{"compound": "LiPt2Cu", "space_group": "P6_3/mmc", "method": "DFT-r2SCAN", "enthalpy of formation [eV atom⁻¹]": -0.4}